Calculations on atomic O adsorbed on bare Ge(111), with adatoms and rest atoms (2×2) (surface coverage 0.60 /nm²) with r2SCAN+rVV10 yield a shortest bond length between an O atom of the adsorbate and an Ge atom of the surface of 1.81 Å.